First-principles data

Compound, Symmetry, System, Method, Result
AcOCl, P4/nmm, electrons, HSE06+SOC, Seebeck coefficient at 600 K (doping 1e+18 per cm³) -498 μV/K; Seebeck coefficient at 600 K (doping 1e+19 per cm³) -302 μV/K; Seebeck coefficient at 600 K (doping 1e+20 per cm³) -126 μV/K
MgSnSr, #62, holes in the valence band, HSE06+SOC, Seebeck coefficient at 600 K (doping 1e+18 per cm³) -41 μV/K; Seebeck coefficient at 600 K (doping 1e+19 per cm³) -21 μV/K; Seebeck coefficient at 600 K (doping 1e+20 per cm³) 80 μV/K; Seebeck coefficient at 600 K (doping 1e+21 per cm³) 43 μV/K
B2CaO6Sr2, #12, holes in the valence band, r2SCAN+SOC, Seebeck coefficient at 600 K (doping 1e+18 per cm³) 717 μV/K; Seebeck coefficient at 600 K (doping 1e+19 per cm³) 519 μV/K; Seebeck coefficient at 600 K (doping 1e+20 per cm³) 322 μV/K; Seebeck coefficient at 600 K (doping 1e+21 per cm³) 140 μV/K
Ga2AlN3, Imm2, electrons, r2SCAN+SOC, Seebeck coefficient at 600 K (doping 1e+18 per cm³) -396 μV/K; Seebeck coefficient at 600 K (doping 1e+19 per cm³) -206 μV/K; Seebeck coefficient at 600 K (doping 1e+20 per cm³) -68 μV/K